Simulation summary

At the r2SCAN+U+rVV10 level, eriochalcite (CuCl<sub>2</sub>·2H<sub>2</sub>O) shows a magnetic moment per atom of 0.00 μ_B/atom.

According to r2SCAN meta-GGA, triclinic CaRb<sub>3</sub>F<sub>6</sub> in P-1 has a magnetic moment per atom of 0.10 μ_B/atom.

At the r2SCAN+U level, FeScO3 in P63cm shows a magnetic moment per atom of 0.00 μ_B/atom.

According to r2SCAN+rVV10, AmCl4 in P-1 has a magnetic moment per atom of 1.20 μ_B/atom.

According to r2SCAN+U+rVV10, monoclinic Mn<sub>5</sub>CoO<sub>12</sub> in C2/m has a magnetic moment per atom of 0.89 μ_B/atom.

According to r2SCAN+rVV10, Na2CrSbTe4 in P2/m has a magnetic moment per atom of 0.38 μ_B/atom.

According to r2SCAN meta-GGA, tetragonal Ag<sub>3</sub>Y<sub>4</sub> in I4/mmm has a magnetic moment per atom of 0.34 μ_B/atom.

At the r2SCAN meta-GGA level, monoclinic SnPtBa<sub>4</sub> in C2/c shows a magnetic moment per atom of 0.07 μ_B/atom.

At the r2SCAN+rVV10 level, monoclinic PuAu<sub>2</sub>K<sub>2</sub>Te<sub>4</sub> in C2/m shows a magnetic moment per atom of 0.00 μ_B/atom.

At the r2SCAN meta-GGA level, orthorhombic PtFe<sub>5</sub> in Cmmm shows a magnetic moment per atom of 2.46 μ_B/atom.

At the r2SCAN+rVV10 level, tetragonal MnLiCsSe<sub>2</sub> in I-4m2 shows a magnetic moment per atom of 0.00 μ_B/atom.

According to r2SCAN meta-GGA, cubic GaCr<sub>6</sub>Ge in Pm-3 has a magnetic moment per atom of 0.00 μ_B/atom.

At the r2SCAN meta-GGA level, monoclinic Ce<sub>6</sub>B<sub>2</sub>C<sub>3</sub>Br<sub>3</sub> in P2/m shows a magnetic moment per atom of 0.00 μ_B/atom.

At the r2SCAN meta-GGA level, orthorhombic CrGe<sub>2</sub> in Pnma shows a magnetic moment per atom of 0.00 μ_B/atom.

According to r2SCAN+U+rVV10, monoclinic VAg<sub>2</sub>Cl<sub>6</sub> in P2<sub>1</sub>/c has a magnetic moment per atom of 0.11 μ_B/atom.

According to r2SCAN meta-GGA, tetragonal Al<sub>2</sub>NiCr in P4/mmm has a magnetic moment per atom of 0.00 μ_B/atom.

According to r2SCAN meta-GGA, tetragonal Ti<sub>4</sub>GeBi<sub>2</sub> in I4/mcm has a magnetic moment per atom of 0.00 μ_B/atom.

At the r2SCAN+U level, monoclinic CoSr<sub>2</sub>SbO<sub>6</sub> in P2<sub>1</sub>/c shows a magnetic moment per atom of 0.00 μ_B/atom.

According to r2SCAN+U+rVV10, trigonal MnBiLiBr<sub>6</sub> in P-31c has a magnetic moment per atom of 0.00 μ_B/atom.

According to r2SCAN meta-GGA, tetragonal In<sub>2</sub>Cu<sub>2</sub>PdCoZr<sub>2</sub> in P-4m2 has a magnetic moment per atom of 0.00 μ_B/atom.

According to r2SCAN meta-GGA, monoclinic Pu<sub>3</sub>FeTl<sub>2</sub>O<sub>12</sub> in C2/m has a magnetic moment per atom of 0.56 μ_B/atom.

According to r2SCAN+U, tetragonal Ni<sub>3</sub>CuK<sub>4</sub>F<sub>12</sub> in I4/mmm has a magnetic moment per atom of 0.00 μ_B/atom.

At the r2SCAN meta-GGA level, tetragonal Ir<sub>3</sub>WV<sub>2</sub> in P4/mmm shows a magnetic moment per atom of 0.00 μ_B/atom.

According to r2SCAN meta-GGA, monoclinic Pt<sub>3</sub>Ag<sub>2</sub>O<sub>8</sub> in C2/m has a magnetic moment per atom of 0.15 μ_B/atom.